DFT results

Crystal	Symmetry	Case	Method	Remark	E_f [eV atom⁻¹]
SnPtS2Te2	Cm, #8	-	PBE	doubtful: it includes the strain energy of another functional's geometry	-0.26
TiW6	Fmmm, #69	-	PBEsol	-	-0.03
PbGeO2S2	Cmmm, #65	-	MACE-MPA-0 (machine-learned potential)	-	-0.56
SbBN2	R3m, #160	-	r²SCAN	-	0.38
Sr2HfTiO6	P4/mmm, #123	-	PBEsol	doubtful: it includes the strain energy of another functional's geometry	-3.48
Ni4InSi	P-6m2	-	PBEsol	-	-0.24
Sr5Re5Si6	Cm, #8	-	r²SCAN	doubtful: it includes the strain energy of another functional's geometry	0.08
SnPbTeSe	P1, #1	-	PBE	-	-0.41
MnFe3Ge8	C222, #21	-	r²SCAN	doubtful: it includes the strain energy of another functional's geometry	0.13
LiDy4FeCd2	R-3m	-	PBEsol	-	-0.08
GeSn3Zn2O6	P4mm, #99	-	r²SCAN+rVV10	-	-1.29
TaVSe5	Pm, #6	-	PBEsol	-	-0.37
CdHgTe2	P-4m2, #115	-	r²SCAN	-	-0.37
Ba3HfO5	I4/mcm, #140	-	RPBE	doubtful: it includes the strain energy of another functional's geometry	-2.66
GaAlNSb	P3m1	-	MACE-MPA-0 (machine-learned potential)	-	-0.38
PbGe15	P3m1	-	PBEsol	-	0.08
In4GaAsSb4	R-3m	-	PBEsol	-	0.00
Cd3SSe2	Immm	-	PET-OMat-S (machine-learned potential)	-	-0.49
CsKS	F-43m, #216	-	PET-OMAD-S+D3(BJ) (machine-learned potential)	-	-1.17
RuPt2Ni3Si3	Amm2	-	PBEsol	-	-0.63
NbSnO4	Cmmm	-	PBEsol	-	-2.19
AlGaB2As4	P-42m, #111	-	MACE-MPA-0 (machine-learned potential)	-	-0.01
ZnSn3	P6_3/mmc, #194	-	PBE+D3	-	0.11
InGaAl2O6	R3, #146	-	WC	doubtful: it includes the strain energy of another functional's geometry	-2.43
Ta2NbCN2	Cm, #8	Cm site ordering, fraction of unlike pairs = 44%	optB88-vdW	doubtful: it includes the strain energy of another functional's geometry	-1.05
K2HgO2	I4/mmm, #139	-	MACE-MPA-0 (machine-learned potential)	-	-1.18
NbSnS3Se	P3m1	-	MACE-MPA-0 (machine-learned potential)	doubtful: it includes the strain energy of another functional's geometry	-0.58
K2RuCl3Br3	R3m, #160	-	MACE-MPA-0 (machine-learned potential)	-	-1.22
GeSn5O6	Cm, #8	-	PBE	-	-1.25
Sr2SnZrS2O4	I4/m, #87	-	LDA	-	-2.50
YSc4AlN6	Cm, #8	-	AM05	doubtful: it includes the strain energy of another functional's geometry	-1.96
Rb2VPAs	Immm, #71	-	SevenNet-0 (machine-learned potential)	-	-0.06